DFT results

At the transition-state theory on optB88-vdW//r²SCAN+rVV10 level, (ethylcyclopentadienyl)(pyrrolyl)ruthenium adsorbed on a full inhibitor layer of aniline (bound by aniline → C6H6N* + ½ H2; 1.9 per nm²) on bare (0001) face of ruthenium (supercell area of 1.57 nm²) (remark: not checked against measurements; the inhibitors move aside, over an unknown barrier; with estimated vibrations) shows an Ea(molecular desorption, 250 °C) in the Arrhenius rate law of 1.83 eV, a log10(k_des/s⁻¹) for molecular desorption at 150 °C of -3.5, a log10(k_des/s⁻¹) for molecular desorption at 250 °C of 0.7 and a log10(k_des/s⁻¹) for molecular desorption at 350 °C of 3.6.

According to transition-state theory on HSE06-D3(BJ)//r²SCAN+rVV10, tricarbonyl(trimethylenemethane)ruthenium adsorbed on a full inhibitor layer of bis(dimethylamino)dimethylsilane (bound by SiMe2(NMe2)2 + H* → SiC4H12N* + C2H7N; 2.0 per nm²) on amorphous TiO2 surface with an OH density of 4.1 nm⁻² (supercell area of 1.46 nm²) (remark: not checked against measurements; one patch of a glass that a learned potential made; with estimated vibrations) has an Ea(molecular desorption, 250 °C) in the Arrhenius rate law of 0.56 eV, a log10(k_des/s⁻¹) for molecular desorption at 150 °C of 10.9, a log10(k_des/s⁻¹) for molecular desorption at 250 °C of 12.2 and a log10(k_des/s⁻¹) for molecular desorption at 350 °C of 13.0.

According to transition-state theory on r²SCAN+rVV10, trimethylaluminium adsorbed on a full inhibitor layer of bis(dimethylamino)dimethylsilane (bound by SiMe2(NMe2)2 → SiC4H12N* + C2H6N*; 1.3 per nm²), less one molecule per cell, on bare W(110) (1.48 nm² cell) (remark: not checked against measurements; with estimated vibrations) has an Ea(molecular desorption, 250 °C) in the Arrhenius rate law of 2.20 eV, a log10 of the prefactor of molecular desorption in s⁻¹ at 250 °C of 19.3, a log10(k_des/s⁻¹) for molecular desorption at 150 °C of -6.9, a log10(k_des/s⁻¹) for molecular desorption at 250 °C of -1.9 and a log10(k_des/s⁻¹) for molecular desorption at 350 °C of 1.5.

According to transition-state theory on optB88-vdW//r²SCAN+rVV10, methoxytrimethylsilane adsorbed on clean TiN(100) (supercell area of 1.16 nm²) (remark: not checked against measurements) has an Ea(molecular desorption, 250 °C) in the Arrhenius rate law of 0.89 eV, a log10(k_des/s⁻¹) for molecular desorption at 150 °C of 7.9, a log10(k_des/s⁻¹) for molecular desorption at 250 °C of 10.0, a log10(k_des/s⁻¹) for molecular desorption at 350 °C of 11.3 and a log10(k_des/s⁻¹) for molecular desorption at 450 °C of 12.3.

According to transition-state theory on ωB97M-V//r²SCAN+rVV10, MoO2Cl2 adsorbed on a full inhibitor layer of trimethoxy(propyl)silane (bound by Si(nPr)(OMe)3 + H* → SiC5H13O2* + CH4O; 2.5 per nm²), less one molecule per cell, on amorphous HfO2 with 6.7 OH per nm² (1.19 nm² cell) (remark: not checked against measurements; one patch of a glass that a learned potential made; with estimated vibrations) has an Ea(molecular desorption, 400 °C) in the Arrhenius rate law of 1.52 eV, a log10(k_des/s⁻¹) for molecular desorption at 250 °C of 2.5, a log10(k_des/s⁻¹) for molecular desorption at 400 °C of 5.8 and a log10(k_des/s⁻¹) for molecular desorption at 550 °C of 7.9.

At the transition-state theory on rev-vdW-DF2//r²SCAN+rVV10 level, MoO2Cl2 adsorbed on a full inhibitor layer of acetic acid (bound by AcOH + OH* → C2H3O2* + H2O; 3.4 per nm²), less one molecule per cell, on model native oxide of W: a-WO3, 4.1 OH nm⁻² (supercell area of 1.46 nm²) (remark: not checked against measurements; one patch of a glass that a learned potential made; with estimated vibrations) shows an Ea(molecular desorption, 400 °C) in the Arrhenius rate law of 0.60 eV, a log10(k_des/s⁻¹) for molecular desorption at 250 °C of 11.6 and a log10(k_des/s⁻¹) for molecular desorption at 400 °C of 12.9.

At the transition-state theory on optB88-vdW//r²SCAN+rVV10 level, HfCl4 adsorbed on a full inhibitor layer of 3-hexyne (bound by hexyne → C6H9* + H*; 2.6 per nm²), less one molecule per cell, on clean C54-TiSi2(001) surface (supercell area of 1.57 nm²) (remark: not checked against measurements; the slab has a lower form; with estimated vibrations) shows an Ea(molecular desorption, 250 °C) in the Arrhenius rate law of 3.06 eV, a log10(k_des/s⁻¹) for molecular desorption at 150 °C of -18.8, a log10(k_des/s⁻¹) for molecular desorption at 250 °C of -11.9 and a log10(k_des/s⁻¹) for molecular desorption at 350 °C of -7.1.

According to transition-state theory on rev-vdW-DF2//r²SCAN+rVV10, HfI4 adsorbed on hydroxylated monoclinic ZrO2(-111), with 4.5 bridging OH per nm² (1.33 nm² cell) (remark: not checked against measurements; includes a rearrangement of the surface) has an Ea(molecular desorption, 250 °C) in the Arrhenius rate law of 2.65 eV, a log10(k_des/s⁻¹) for molecular desorption at 150 °C of -13.8, a log10(k_des/s⁻¹) for molecular desorption at 250 °C of -7.7, a log10(k_des/s⁻¹) for molecular desorption at 350 °C of -3.6 and a log10(k_des/s⁻¹) for molecular desorption at 450 °C of -0.7.

According to transition-state theory on rev-vdW-DF2//r²SCAN+rVV10, MoCl5 adsorbed on a full inhibitor layer of butanethiol (bound by BuSH → C4H9S* + ½ H2; 5.9 per nm²) on bare (110) face of molybdenum (supercell area of 1.54 nm²) (remark: not checked against measurements; each molecule is taken to wait as the bound ion; it binds more strongly between the inhibitors; the adsorbed precursor is ionized, so this holds only at about one per cell; with estimated vibrations) has an Ea(molecular desorption, 400 °C) in the Arrhenius rate law of 1.18 eV, a log10(k_des/s⁻¹) for molecular desorption at 250 °C of 5.4, a log10(k_des/s⁻¹) for molecular desorption at 400 °C of 8.0 and a log10(k_des/s⁻¹) for molecular desorption at 550 °C of 9.6.

According to transition-state theory on rev-vdW-DF2//r²SCAN+rVV10, MoCl5 adsorbed on clean NiAl(110) (supercell area of 0.92 nm²) (remark: not checked against measurements) has an Ea(molecular desorption, 250 °C) in the Arrhenius rate law of 2.97 eV, a log10(k_des/s⁻¹) for molecular desorption at 150 °C of -17.6, a log10(k_des/s⁻¹) for molecular desorption at 250 °C of -10.8, a log10(k_des/s⁻¹) for molecular desorption at 350 °C of -6.2 and a log10(k_des/s⁻¹) for molecular desorption at 450 °C of -3.0.

At the transition-state theory on r²SCAN+rVV10 level, methoxo(methyl)bis(methylcyclopentadienyl)hafnium adsorbed on a full inhibitor layer of acetic acid (bound by AcOH + NH2* → C2H3O2* + NH3; 4.3 per nm²), less one molecule per cell, on amorphous Si3N4 surface with 4.3 NH2 nm⁻² and 4.3 NH nm⁻² (supercell area of 1.16 nm²) (remark: not checked against measurements; one patch of a glass that a learned potential made; the slab has a lower form; with estimated vibrations) shows an Ea(molecular desorption, 250 °C) in the Arrhenius rate law of 0.96 eV, a log10 of the prefactor of molecular desorption in s⁻¹ at 250 °C of 18.8, a log10(k_des/s⁻¹) for molecular desorption at 150 °C of 7.3, a log10(k_des/s⁻¹) for molecular desorption at 250 °C of 9.6 and a log10(k_des/s⁻¹) for molecular desorption at 350 °C of 11.0.

According to transition-state theory on optB88-vdW//r²SCAN+rVV10, MoOCl4 adsorbed on NH2/OH/NH-terminated amorphous Si2N2O (1.7, 3.4 and 3.4 groups/nm², respectively) (supercell area of 1.18 nm²) (remark: not checked against measurements; one patch of a glass that a learned potential made; the slab has a lower form) has an Ea(molecular desorption, 250 °C) in the Arrhenius rate law of 1.09 eV, a log10(k_des/s⁻¹) for molecular desorption at 150 °C of 4.1, a log10(k_des/s⁻¹) for molecular desorption at 250 °C of 6.6, a log10(k_des/s⁻¹) for molecular desorption at 350 °C of 8.3 and a log10(k_des/s⁻¹) for molecular desorption at 450 °C of 9.5.

At the transition-state theory on ωB97M-V//r²SCAN+rVV10 level, H2O adsorbed on a full inhibitor layer of butylphosphonic acid (bound by BuPO3H2 + OH* → PC4H10O3* + H2O; 0.7 per nm²) on methyl-terminated amorphous SiO2 with residual OH (2.8 Si-CH3 and 1.4 OH per nm²), a model of SiOCH (supercell area of 1.45 nm²) (remark: r2SCAN+rVV10 missed its lab check on layers' densities and losses; one patch of a glass that a learned potential made; the slab may have a lower form) shows an Ea(molecular desorption, 250 °C) in the Arrhenius rate law of 0.35 eV, a log10(k_des/s⁻¹) for molecular desorption at 150 °C of 11.7, a log10(k_des/s⁻¹) for molecular desorption at 250 °C of 12.5 and a log10(k_des/s⁻¹) for molecular desorption at 350 °C of 13.0.

According to transition-state theory on optB88-vdW//r²SCAN+rVV10, bis(acetylacetonato)dioxomolybdenum adsorbed on AlN(0001), with NH2 on three in four of the top Al atoms and NH3 on the rest (1.00 nm² cell) (remark: not checked against measurements; crowded by its periodic images; the polar slab has an unscreened field) has an Ea(molecular desorption, 250 °C) in the Arrhenius rate law of 1.12 eV, a log10(k_des/s⁻¹) for molecular desorption at 150 °C of 5.7, a log10(k_des/s⁻¹) for molecular desorption at 250 °C of 8.3, a log10(k_des/s⁻¹) for molecular desorption at 350 °C of 10.0 and a log10(k_des/s⁻¹) for molecular desorption at 450 °C of 11.2.

At the transition-state theory on r²SCAN+rVV10 level, Mo(C6H6)2 adsorbed on a full inhibitor layer of (dimethylamino)trimethylsilane (bound by SiMe3(NMe2) + H* → SiC3H9* + C2H7N; 2.7 per nm²), less one molecule per cell, on amorphous Al2O3 surface with an OH density of 7.2 nm⁻² (supercell area of 1.11 nm²) (remark: not checked against measurements; a structure isn't fully relaxed; one patch of a glass that a learned potential made; the slab has a lower form; with estimated vibrations) shows an Ea(molecular desorption, 250 °C) in the Arrhenius rate law of 0.89 eV, a log10 of the prefactor of molecular desorption in s⁻¹ at 250 °C of 16.4, a log10(k_des/s⁻¹) for molecular desorption at 150 °C of 5.8, a log10(k_des/s⁻¹) for molecular desorption at 250 °C of 7.9 and a log10(k_des/s⁻¹) for molecular desorption at 350 °C of 9.2.

According to transition-state theory on r²SCAN+rVV10, bis(ethylcyclopentadienyl)ruthenium adsorbed on a full inhibitor layer of aniline (bound by aniline → C6H6N* + ½ H2; 3.4 per nm²), less one molecule per cell, on bare WC(0001), ending in W (0.88 nm² cell) (remark: not checked against measurements; crowded by its periodic images; with estimated vibrations) has an Ea(molecular desorption, 250 °C) in the Arrhenius rate law of 1.19 eV, a log10 of the prefactor of molecular desorption in s⁻¹ at 250 °C of 18.2, a log10(k_des/s⁻¹) for molecular desorption at 150 °C of 4.0, a log10(k_des/s⁻¹) for molecular desorption at 250 °C of 6.8 and a log10(k_des/s⁻¹) for molecular desorption at 350 °C of 8.6.

At the transition-state theory on HSE06-D3(BJ)//r²SCAN+rVV10 level, (cyclopentadienyl)trimethoxohafnium adsorbed on amorphous MoO3 with an OH density of 4.1 nm⁻², as a model of native Mo oxide (supercell area of 1.46 nm²) (remark: not checked against measurements; includes a rearrangement of the surface; one patch of a glass that a learned potential made) shows an Ea(molecular desorption, 250 °C) in the Arrhenius rate law of 1.44 eV, a log10(k_des/s⁻¹) for molecular desorption at 150 °C of 5.3, a log10(k_des/s⁻¹) for molecular desorption at 250 °C of 8.6, a log10(k_des/s⁻¹) for molecular desorption at 350 °C of 10.8 and a log10(k_des/s⁻¹) for molecular desorption at 450 °C of 12.4.

According to transition-state theory on rev-vdW-DF2//r²SCAN+rVV10, RuO4 adsorbed on a full inhibitor layer of 1,3-dimethylimidazol-2-ylidene (bound by IMe → C5H7N2* + ½ H2; 3.4 per nm²) on bare (111) face of copper (supercell area of 1.48 nm²) (remark: not checked against measurements; the inhibitors move aside, over an unknown barrier; with estimated vibrations) has an Ea(molecular desorption, 250 °C) in the Arrhenius rate law of 2.37 eV, a log10(k_des/s⁻¹) for molecular desorption at 150 °C of -11.2, a log10(k_des/s⁻¹) for molecular desorption at 250 °C of -5.8 and a log10(k_des/s⁻¹) for molecular desorption at 350 °C of -2.1.

At the transition-state theory on rev-vdW-DF2//r²SCAN+rVV10 level, tricarbonyl(trimethylenemethane)ruthenium adsorbed on a full inhibitor layer of (dimethylamino)trimethylsilane (bound by SiMe3(NMe2) → SiC5H14N* + ½ H2; 2.0 per nm²), less one molecule per cell, on bare (0001) face of cobalt (supercell area of 1.47 nm²) (remark: not checked against measurements; with estimated vibrations) shows an Ea(molecular desorption, 250 °C) in the Arrhenius rate law of 2.96 eV, a log10(k_des/s⁻¹) for molecular desorption at 150 °C of -17.1, a log10(k_des/s⁻¹) for molecular desorption at 250 °C of -10.4 and a log10(k_des/s⁻¹) for molecular desorption at 350 °C of -5.8.

At the transition-state theory on rev-vdW-DF2//r²SCAN+rVV10 level, bis(ethylcyclopentadienyl)ruthenium adsorbed on a full inhibitor layer of bis(dimethylamino)dimethylsilane (bound by SiMe2(NMe2)2 + H* → SiC4H12N* + C2H7N; 3.1 per nm²), less one molecule per cell, on amorphous Ta2O5 surface with an OH density of 4.7 nm⁻² (supercell area of 1.27 nm²) (remark: not checked against measurements; one patch of a glass that a learned potential made; the slab has a lower form; with estimated vibrations) shows an Ea(molecular desorption, 250 °C) in the Arrhenius rate law of 0.56 eV, a log10(k_des/s⁻¹) for molecular desorption at 150 °C of 11.6 and a log10(k_des/s⁻¹) for molecular desorption at 250 °C of 12.9.

According to transition-state theory on HSE06-D3(BJ)//r²SCAN+rVV10, RuO4 adsorbed on Si(100)-2×1:H, with a single H on every dimer atom (supercell area of 1.18 nm²) (remark: not checked against measurements; a lower, reacted state exists; an electron probably moves on adsorption) has an Ea(molecular desorption, 250 °C) in the Arrhenius rate law of 0.23 eV, a log10(k_des/s⁻¹) for molecular desorption at 150 °C of 12.3 and a log10(k_des/s⁻¹) for molecular desorption at 250 °C of 12.9.